crystal  space group  system  functional  V/N [Å³ per atom]
TiRuO4  P2/c, no. 13  -  r²SCAN  10.4
FeCoAl3  P4mm, no. 99  -  r²SCAN  12.1
InGaIrS5  P2/m  no spin  r²SCAN+rVV10  19.4
YCo3Ag3  Cmcm  -  r²SCAN  16.3
W5O12  P2_13, no. 198  -  r²SCAN+U  19.4
CaV6Tc4O24  R-3, no. 148  -  HSE06  15.3
TiRu2P3  Pnma, no. 62  -  r²SCAN+rVV10  14.2
V2ZnSi3  C2  -  r²SCAN  12.8
CuZrSbO5  Cmc2_1, no. 36  -  r²SCAN+rVV10  13.3
Hf2TiNbGa2  P4_2/mmc, no. 131  -  r²SCAN  18.1
Cu3IrO5  P-1, no. 2  -  r²SCAN  10.7
Ta2NbO8  P2  -  r²SCAN  13.3
Fe2Au5As3  Pmn21  -  r²SCAN+rVV10  16.2
Cu5GaO4  P1  -  r²SCAN  11.0
CaTiC  Cmme, no. 67  -  r²SCAN  21.0
Pt3P7  P1, no. 1  -  r²SCAN+rVV10  16.1